{"formula": "tetragonal ReCs2Br5Cl", "sg": "I4mm", "xc": "r2SCAN+rVV10 shifted to the HSE06 gap", "refractive index at long wavelengths": 1.94, "electronic permittivity": 3.78, "refractive index at 589 nm": 2.02, "birefringence at long wavelengths": 0.041, "birefringence at 589 nm": 0.058, "Abbe number": 14}
{"formula": "orthorhombic InOAt", "sg": "Pmmn", "xc": "r2SCAN+rVV10 shifted to the HSE06 gap", "refractive index at long wavelengths": 2.40, "electronic permittivity": 5.75, "refractive index at 589 nm": 2.54, "birefringence at long wavelengths": 0.472, "birefringence at 589 nm": 0.593, "onset of direct absorption at 1 per μm [eV]": 1.45}
{"formula": "triclinic CrMgY2O6", "sg": "P-1", "xc": "r2SCAN+U shifted to the HSE06 gap", "refractive index at long wavelengths": 2.11, "electronic permittivity": 4.47, "refractive index at 589 nm": 2.20, "birefringence at long wavelengths": 0.155, "birefringence at 589 nm": 0.229, "onset of direct absorption at 1 per μm [eV]": 2.67}
{"formula": "cubic CrAmCmHfO6", "sg": "F-43m", "xc": "r2SCAN+U shifted to the HSE06 gap", "refractive index at long wavelengths": 2.64, "electronic permittivity": 6.94, "refractive index at 589 nm": 0.40, "onset of direct absorption at 1 per μm [eV]": 1.52, "calculated onset above band gap [eV]": 0.13, "onset of direct absorption at 10 per μm [eV]": 1.54}
{"formula": "monoclinic ScBi2Na3S6", "sg": "C2/m", "xc": "r2SCAN shifted to the HSE06 gap with spin–orbit coupling", "refractive index at long wavelengths": 2.81, "electronic permittivity": 7.88, "refractive index at 589 nm": 3.33, "birefringence at long wavelengths": 0.346, "birefringence at 589 nm": 0.679, "onset of direct absorption at 1 per μm [eV]": 2.31}
{"formula": "Cs2KIrCl6", "sg": "Fm-3m", "xc": "r2SCAN+rVV10 shifted to the HSE06 gap", "refractive index at long wavelengths": 1.77, "electronic permittivity": 3.14, "refractive index at 589 nm": 1.80, "Abbe number": 37, "onset of direct absorption at 1 per μm [eV]": 4.10, "calculated onset above band gap [eV]": 0.54}
{"formula": "Ba2MnZrTe5", "sg": "Cmc21", "xc": "r2SCAN+rVV10 shifted to the HSE06 gap", "refractive index at long wavelengths": 3.04, "electronic permittivity": 9.26, "refractive index at 589 nm": 3.61, "birefringence at long wavelengths": 0.278, "birefringence at 589 nm": 0.535, "onset of direct absorption at 1 per μm [eV]": 1.04}
{"formula": "tungsten bronze Nb5YK2O15", "xc": "r2SCAN shifted to the HSE06 gap", "refractive index at long wavelengths": 2.21, "electronic permittivity": 4.87, "refractive index at 589 nm": 2.29, "birefringence at long wavelengths": 0.015, "birefringence at 589 nm": 0.023, "Abbe number": 19}
{"formula": "monoclinic Au2BaGeSe2S2", "sg": "C2", "xc": "r2SCAN+rVV10 shifted to the HSE06 gap", "refractive index at long wavelengths": 2.64, "electronic permittivity": 6.97, "refractive index at 589 nm": 2.91, "birefringence at long wavelengths": 0.190, "birefringence at 589 nm": 0.263, "onset of direct absorption at 1 per μm [eV]": 2.43}
{"formula": "C13H14N2O2", "sg": "P-1", "xc": "r2SCAN+rVV10 shifted to the HSE06 gap", "refractive index at long wavelengths": 1.71, "electronic permittivity": 2.93, "refractive index at 589 nm": 1.75, "birefringence at long wavelengths": 0.194, "birefringence at 589 nm": 0.217, "Abbe number": 26}
{"formula": "LiAlSi", "sg": "F-43m", "xc": "r2SCAN shifted to the HSE06 gap", "refractive index at long wavelengths": 3.56, "electronic permittivity": 12.7, "refractive index at 589 nm": 4.34, "onset of direct absorption at 1 per μm [eV]": 2.29, "calculated onset above band gap [eV]": 1.81, "onset of direct absorption at 10 per μm [eV]": 2.51}
{"formula": "rhombohedral PuSrLi2O6", "sg": "R-3", "xc": "r2SCAN shifted to the HSE06 gap with spin–orbit coupling", "refractive index at long wavelengths": 2.15, "electronic permittivity": 4.60, "refractive index at 589 nm": 2.71, "birefringence at long wavelengths": 0.195, "birefringence at 589 nm": 0.756, "onset of direct absorption at 1 per μm [eV]": 2.27}
{"formula": "monoclinic Mg(ClO4)2·4H2O", "sg": "C2/m", "xc": "r2SCAN+rVV10 shifted to the HSE06 gap", "refractive index at long wavelengths": 1.51, "electronic permittivity": 2.28, "refractive index at 589 nm": 1.52, "birefringence at long wavelengths": 0.037, "birefringence at 589 nm": 0.038, "Abbe number": 81}
{"formula": "tetragonal ZnAl2S4 (zinc aluminum sulfide)", "sg": "P-42m", "xc": "r2SCAN shifted to the HSE06 gap", "refractive index at long wavelengths": 2.20, "electronic permittivity": 4.83, "refractive index at 589 nm": 2.27, "birefringence at long wavelengths": 0.012, "birefringence at 589 nm": 0.012, "Abbe number": 24}
{"formula": "cubic TlLiNaSb", "sg": "F-43m", "xc": "r2SCAN shifted to the HSE06 gap with spin–orbit coupling", "refractive index at long wavelengths": 6.54, "electronic permittivity": 42.8, "refractive index at 589 nm": 2.29, "onset of direct absorption at 1 per μm [eV]": 0.33, "calculated onset above band gap [eV]": 0.11, "onset of direct absorption at 10 per μm [eV]": 0.74}
{"formula": "TlTaOI4", "sg": "C2", "xc": "r2SCAN+rVV10 shifted to the HSE06 gap", "refractive index at long wavelengths": 2.70, "electronic permittivity": 7.27, "refractive index at 589 nm": 3.57, "birefringence at long wavelengths": 0.405, "birefringence at 589 nm": 1.168, "onset of direct absorption at 1 per μm [eV]": 1.65}
{"formula": "monoclinic Zn2AgLiF6", "sg": "C2/c", "xc": "r2SCAN shifted to the HSE06 gap", "refractive index at long wavelengths": 1.46, "electronic permittivity": 2.13, "refractive index at 589 nm": 1.47, "birefringence at long wavelengths": 0.007, "birefringence at 589 nm": 0.008, "Abbe number": 58}
{"formula": "monoclinic CuZn3O9P2", "sg": "C2/m", "xc": "r2SCAN shifted to the HSE06 gap", "refractive index at long wavelengths": 1.75, "electronic permittivity": 3.06, "refractive index at 589 nm": 1.78, "birefringence at long wavelengths": 0.062, "birefringence at 589 nm": 0.077, "Abbe number": 34}
{"formula": "triclinic C21H14N4", "sg": "P-1", "xc": "r2SCAN+rVV10 shifted to the HSE06 gap", "refractive index at long wavelengths": 1.74, "electronic permittivity": 3.03, "refractive index at 589 nm": 1.78, "birefringence at long wavelengths": 0.252, "birefringence at 589 nm": 0.295, "Abbe number": 24}
{"formula": "C5H4CuNS", "sg": "C2/c", "xc": "r2SCAN+rVV10 shifted to the HSE06 gap", "refractive index at long wavelengths": 2.06, "electronic permittivity": 4.24, "refractive index at 589 nm": 2.24, "birefringence at long wavelengths": 0.182, "birefringence at 589 nm": 0.309, "Abbe number": 5.1}
{"formula": "rhombohedral CaGeF6", "sg": "R-3", "xc": "r2SCAN shifted to the HSE06 gap", "refractive index at long wavelengths": 1.39, "electronic permittivity": 1.94, "refractive index at 589 nm": 1.40, "birefringence at long wavelengths": 0.002, "birefringence at 589 nm": 0.002, "Abbe number": 110}
{"formula": "trigonal VNbBaO6", "sg": "P3", "xc": "r2SCAN shifted to the HSE06 gap", "refractive index at long wavelengths": 2.08, "electronic permittivity": 4.32, "refractive index at 589 nm": 2.15, "birefringence at long wavelengths": 0.216, "birefringence at 589 nm": 0.250, "Abbe number": 21}
{"formula": "trigonal YSrNaCl6", "sg": "P-31c", "xc": "r2SCAN+rVV10 shifted to the HSE06 gap", "refractive index at long wavelengths": 1.67, "electronic permittivity": 2.79, "refractive index at 589 nm": 1.69, "birefringence at long wavelengths": 0.025, "birefringence at 589 nm": 0.026, "Abbe number": 43}
{"formula": "tetragonal Mg2KRb2F7", "sg": "I4/mmm", "xc": "r2SCAN shifted to the HSE06 gap", "refractive index at long wavelengths": 1.43, "electronic permittivity": 2.04, "refractive index at 589 nm": 1.43, "birefringence at long wavelengths": 0.001, "birefringence at 589 nm": 0.001, "Abbe number": 120}
{"formula": "C6H12Cl2MnN4O2", "sg": "P21/c", "xc": "r2SCAN+rVV10 shifted to the HSE06 gap", "refractive index at long wavelengths": 1.63, "electronic permittivity": 2.65, "refractive index at 589 nm": 1.65, "birefringence at long wavelengths": 0.079, "birefringence at 589 nm": 0.084, "Abbe number": 51}
{"formula": "monoclinic C5H5F3N2O3", "sg": "P21/c", "xc": "r2SCAN+rVV10 shifted to the HSE06 gap", "refractive index at long wavelengths": 1.64, "electronic permittivity": 2.69, "refractive index at 589 nm": 1.67, "birefringence at long wavelengths": 0.282, "birefringence at 589 nm": 0.313, "Abbe number": 26}
{"formula": "jacobsite (Mn ferrite)", "xc": "r2SCAN+U shifted to the HSE06 gap", "refractive index at long wavelengths": 2.31, "electronic permittivity": 5.35, "refractive index at 589 nm": 2.58, "onset of direct absorption at 1 per μm [eV]": 2.20, "calculated onset above band gap [eV]": 0.57, "onset of direct absorption at 10 per μm [eV]": 2.72, "experiment": "refractive index 2.3 (jacobsite, at 589 nm)"}
{"formula": "orthorhombic Ba4GeSiS8", "sg": "Pmc21", "xc": "r2SCAN+rVV10 shifted to the HSE06 gap", "refractive index at long wavelengths": 2.22, "electronic permittivity": 4.95, "refractive index at 589 nm": 2.31, "birefringence at long wavelengths": 0.056, "birefringence at 589 nm": 0.061, "Abbe number": 19}
{"formula": "LuP3O9", "sg": "Cc", "xc": "r2SCAN shifted to the HSE06 gap", "refractive index at long wavelengths": 1.56, "electronic permittivity": 2.45, "refractive index at 589 nm": 1.58, "birefringence at long wavelengths": 0.014, "birefringence at 589 nm": 0.014, "Abbe number": 79}
{"formula": "trigonal PrPbTlBr6", "sg": "P-31c", "xc": "r2SCAN+rVV10 shifted to the HSE06 gap", "refractive index at long wavelengths": 1.99, "electronic permittivity": 3.97, "refractive index at 589 nm": 2.07, "birefringence at long wavelengths": 0.044, "birefringence at 589 nm": 0.051, "Abbe number": 18}
{"formula": "trigonal LiKTeI6", "sg": "P312", "xc": "r2SCAN shifted to the HSE06 gap with spin–orbit coupling", "refractive index at long wavelengths": 2.49, "electronic permittivity": 6.19, "refractive index at 589 nm": 3.35, "birefringence at long wavelengths": 0.091, "birefringence at 589 nm": 0.406, "onset of direct absorption at 1 per μm [eV]": 2.10}
{"formula": "monoclinic C14H14N4O3S", "sg": "P21", "xc": "r2SCAN+rVV10 shifted to the HSE06 gap", "refractive index at long wavelengths": 1.79, "electronic permittivity": 3.22, "refractive index at 589 nm": 1.84, "birefringence at long wavelengths": 0.335, "birefringence at 589 nm": 0.374, "Abbe number": 22}